DFT results

[r2SCAN+rVV10] 1H-MoS₂ monolayer, free-standing, with one top-side S point vacancy and one Au atom, where it lands from above: electrons lost by Au according to Bader charge analysis = -0.21 e, μ_Au (Hirshfeld) = 0.10 μB, total magnetic moment = 1 μB, shortest Au–Mo distance d_min = 2.70 Å